Within r2SCAN, orthorhombic Sn$_{3}$Cd$_{3}$La$_{2}$ [Pmmm] is found to have an Im ε$_{inter}$ at ħω = 0.5 eV of 106, an Im ε$_{inter}$ at ħω = 0.75 eV of 52, an Im ε$_{inter}$ at ħω = 1 eV of 34, an Im ε$_{inter}$ at ħω = 1.25 eV of 38, an Im ε$_{inter}$ at ħω = 1.5 eV of 31 and an Im ε$_{inter}$ at ħω = 2 eV of 17.

Within r2SCAN, ErNiAl2 [Cmcm] is found to have an Im ε$_{inter}$ at ħω = 0.5 eV of 38, an Im ε$_{inter}$ at ħω = 0.75 eV of 26, an Im ε$_{inter}$ at ħω = 1 eV of 18, an Im ε$_{inter}$ at ħω = 1.25 eV of 27, an Im ε$_{inter}$ at ħω = 1.5 eV of 32 and an Im ε$_{inter}$ at ħω = 2 eV of 19.

Within r2SCAN, tetragonal CuPt$_{2}$Y [P4/mmm] is found to have an Im ε$_{inter}$ at ħω = 3 eV of 14 and an Im ε$_{inter}$ at ħω = 5 eV of 8.4.

tetragonal ZnRhNiGe [I$\bar{4}$m2] was studied in r2SCAN, where its Im ε$_{inter}$ at ħω = 3 eV equals 10 and its Im ε$_{inter}$ at ħω = 5 eV equals 12.

CaPdAl2 [Cmcm] was studied in r2SCAN, where its Im ε$_{inter}$ at ħω = 0.5 eV equals 47, its Im ε$_{inter}$ at ħω = 0.75 eV equals 42, its Im ε$_{inter}$ at ħω = 1 eV equals 29, its Im ε$_{inter}$ at ħω = 1.25 eV equals 18, its Im ε$_{inter}$ at ħω = 1.5 eV equals 12 and its Im ε$_{inter}$ at ħω = 2 eV equals 12.

Mo3NiPtN [P213] was studied in r2SCAN, where its Im ε$_{inter}$ at ħω = 3 eV equals 23 and its Im ε$_{inter}$ at ħω = 5 eV equals 11.

MnNiRhZn [F-43m] was studied in r2SCAN, where its Im ε$_{inter}$ at ħω = 3 eV equals 13 and its Im ε$_{inter}$ at ħω = 5 eV equals 7.3.

Within r2SCAN, Au2Zn3Al [Cmcm] is found to have an Im ε$_{inter}$ at ħω = 3 eV of 18 and an Im ε$_{inter}$ at ħω = 5 eV of 3.9.

La3Ni6Zn5 [Immm] was studied in r2SCAN, where its Im ε$_{inter}$ at ħω = 3 eV equals 13 and its Im ε$_{inter}$ at ħω = 5 eV equals 5.6.

Within r2SCAN, Sr2CaNi7B2 [R-3m] is found to have an Im ε$_{inter}$ at ħω = 0.5 eV of 69, an Im ε$_{inter}$ at ħω = 0.75 eV of 68, an Im ε$_{inter}$ at ħω = 1 eV of 34, an Im ε$_{inter}$ at ħω = 1.25 eV of 27, an Im ε$_{inter}$ at ħω = 1.5 eV of 26 and an Im ε$_{inter}$ at ħω = 2 eV of 15.

Within r2SCAN, ScMgIn6 [P4/mmm] is found to have an Im ε$_{inter}$ at ħω = 3 eV of 14 and an Im ε$_{inter}$ at ħω = 5 eV of 2.5.

CuAuSbTe [R-3m] was studied in r2SCAN, where its Im ε$_{inter}$ at ħω = 0.5 eV equals 107, its Im ε$_{inter}$ at ħω = 0.75 eV equals 63, its Im ε$_{inter}$ at ħω = 1 eV equals 35, its Im ε$_{inter}$ at ħω = 1.25 eV equals 29, its Im ε$_{inter}$ at ħω = 1.5 eV equals 20 and its Im ε$_{inter}$ at ħω = 2 eV equals 11.

Within r2SCAN, ZrPd6Pt2 [P42/mnm] is found to have an Im ε$_{inter}$ at ħω = 3 eV of 19 and an Im ε$_{inter}$ at ħω = 5 eV of 6.5.

Within r2SCAN, Ba2Pt4AgIn3 [P-4m2] is found to have an Im ε$_{inter}$ at ħω = 0.5 eV of 66, an Im ε$_{inter}$ at ħω = 0.75 eV of 33, an Im ε$_{inter}$ at ħω = 1 eV of 38, an Im ε$_{inter}$ at ħω = 1.25 eV of 23, an Im ε$_{inter}$ at ħω = 1.5 eV of 19 and an Im ε$_{inter}$ at ħω = 2 eV of 11.

Within r2SCAN, monoclinic ordered Y$_{2}$PSe$_{0.5}$S$_{0.5}$ [P2/m] is found to have an Im ε$_{inter}$ at ħω = 0.5 eV of 2.8, an Im ε$_{inter}$ at ħω = 0.75 eV of 2.0, an Im ε$_{inter}$ at ħω = 1 eV of 6.5, an Im ε$_{inter}$ at ħω = 1.25 eV of 3.0, an Im ε$_{inter}$ at ħω = 1.5 eV of 1.5 and an Im ε$_{inter}$ at ħω = 2 eV of 0.85.

Within r2SCAN+rVV10, tetragonal Bi$_{2}$Au$_{2}$Ba [I4/mmm] is found to have an Im ε$_{inter}$ at ħω = 0.5 eV of 28, an Im ε$_{inter}$ at ħω = 0.75 eV of 14, an Im ε$_{inter}$ at ħω = 1 eV of 12, an Im ε$_{inter}$ at ħω = 1.25 eV of 10, an Im ε$_{inter}$ at ħω = 1.5 eV of 10 and an Im ε$_{inter}$ at ħω = 2 eV of 13.

Within r2SCAN, tetragonal In$_{8}$AuSr$_{2}$ [P4/mmm] is found to have an Im ε$_{inter}$ at ħω = 3 eV of 7.4 and an Im ε$_{inter}$ at ħω = 5 eV of 3.5.

Within r2SCAN, orthorhombic Zn$_{7}$Cu$_{5}$Mg [Imm2] is found to have an Im ε$_{inter}$ at ħω = 3 eV of 8.4 and an Im ε$_{inter}$ at ħω = 5 eV of 4.3.

Within r2SCAN, W3Al2GeSi3 [C2] is found to have an Im ε$_{inter}$ at ħω = 0.5 eV of 31, an Im ε$_{inter}$ at ħω = 0.75 eV of 14, an Im ε$_{inter}$ at ħω = 1 eV of 7.9, an Im ε$_{inter}$ at ħω = 1.25 eV of 5.0, an Im ε$_{inter}$ at ħω = 1.5 eV of 6.0 and an Im ε$_{inter}$ at ħω = 2 eV of 15.

Within r2SCAN, tetragonal GaPd$_{2}$Mg$_{3}$ [P4/mmm] is found to have an Im ε$_{inter}$ at ħω = 3 eV of 7.9 and an Im ε$_{inter}$ at ħω = 5 eV of 3.6.

Within r2SCAN, orthorhombic Au$_{3}$PtCa$_{4}$ [Pmm2] is found to have an Im ε$_{inter}$ at ħω = 3 eV of 9.3 and an Im ε$_{inter}$ at ħω = 5 eV of 4.7.

orthorhombic AgPd$_{3}$Ba$_{4}$ [Pmm2] was studied in r2SCAN, where its Im ε$_{inter}$ at ħω = 3 eV equals 10 and its Im ε$_{inter}$ at ħω = 5 eV equals 3.1.

tetragonal CuPdSrSi$_{2}$ [I$\bar{4}$m2] was studied in r2SCAN, where its Im ε$_{inter}$ at ħω = 0.5 eV equals 38, its Im ε$_{inter}$ at ħω = 0.75 eV equals 24, its Im ε$_{inter}$ at ħω = 1 eV equals 16, its Im ε$_{inter}$ at ħω = 1.25 eV equals 14, its Im ε$_{inter}$ at ħω = 1.5 eV equals 11 and its Im ε$_{inter}$ at ħω = 2 eV equals 7.9.

tetragonal Ag$_{2}$Y [I4/mmm] was studied in r2SCAN, where its Im ε$_{inter}$ at ħω = 3 eV equals 6.8 and its Im ε$_{inter}$ at ħω = 5 eV equals 5.5.

tetragonal Ga$_{2}$PdIrSr [I$\bar{4}$m2] was studied in r2SCAN, where its Im ε$_{inter}$ at ħω = 3 eV equals 8.1 and its Im ε$_{inter}$ at ħω = 5 eV equals 4.3.

orthorhombic Zn$_{5}$TaZr$_{6}$ [Immm] was studied in r2SCAN, where its Im ε$_{inter}$ at ħω = 0.5 eV equals 53, its Im ε$_{inter}$ at ħω = 0.75 eV equals 27, its Im ε$_{inter}$ at ħω = 1 eV equals 29, its Im ε$_{inter}$ at ħω = 1.25 eV equals 28, its Im ε$_{inter}$ at ħω = 1.5 eV equals 26 and its Im ε$_{inter}$ at ħω = 2 eV equals 24.

Within r2SCAN, hexagonal PtMg$_{5}$ [P$\bar{6}$2m] is found to have an Im ε$_{inter}$ at ħω = 0.5 eV of 74, an Im ε$_{inter}$ at ħω = 0.75 eV of 40, an Im ε$_{inter}$ at ħω = 1 eV of 20, an Im ε$_{inter}$ at ħω = 1.25 eV of 15, an Im ε$_{inter}$ at ħω = 1.5 eV of 18 and an Im ε$_{inter}$ at ħω = 2 eV of 27.

Sc2PdAu [Fm-3m] was studied in r2SCAN, where its Im ε$_{inter}$ at ħω = 3 eV equals 6.3 and its Im ε$_{inter}$ at ħω = 5 eV equals 11.

Within r2SCAN, trigonal ordered Hf$_{0.25}$Ti$_{0.75}$Sb$_{0.5}$As$_{0.5}$ [P3m1] is found to have an Im ε$_{inter}$ at ħω = 0.5 eV of 52, an Im ε$_{inter}$ at ħω = 0.75 eV of 40, an Im ε$_{inter}$ at ħω = 1 eV of 33, an Im ε$_{inter}$ at ħω = 1.25 eV of 24, an Im ε$_{inter}$ at ħω = 1.5 eV of 20 and an Im ε$_{inter}$ at ħω = 2 eV of 18.

Within r2SCAN+rVV10, orthorhombic ZrSeI [Pmmn] is found to have an Im ε$_{inter}$ at ħω = 0.5 eV of 1.3, an Im ε$_{inter}$ at ħω = 0.75 eV of 0.57, an Im ε$_{inter}$ at ħω = 1 eV of 0.49, an Im ε$_{inter}$ at ħω = 1.25 eV of 0.71, an Im ε$_{inter}$ at ħω = 1.5 eV of 0.99 and an Im ε$_{inter}$ at ħω = 2 eV of 2.7.

Within r2SCAN, trigonal Rh$_{3}$Mg$_{2}$Te [P$\bar{3}$m1] is found to have an Im ε$_{inter}$ at ħω = 0.5 eV of 41, an Im ε$_{inter}$ at ħω = 0.75 eV of 36, an Im ε$_{inter}$ at ħω = 1 eV of 30, an Im ε$_{inter}$ at ħω = 1.25 eV of 28, an Im ε$_{inter}$ at ħω = 1.5 eV of 25 and an Im ε$_{inter}$ at ħω = 2 eV of 19.

Within r2SCAN, tetragonal Ga$_{4}$Cu$_{3}$MgSr$_{2}$ [P$\bar{4}$m2] is found to have an Im ε$_{inter}$ at ħω = 0.5 eV of 71, an Im ε$_{inter}$ at ħω = 0.75 eV of 40, an Im ε$_{inter}$ at ħω = 1 eV of 27, an Im ε$_{inter}$ at ħω = 1.25 eV of 20, an Im ε$_{inter}$ at ħω = 1.5 eV of 22 and an Im ε$_{inter}$ at ħω = 2 eV of 11.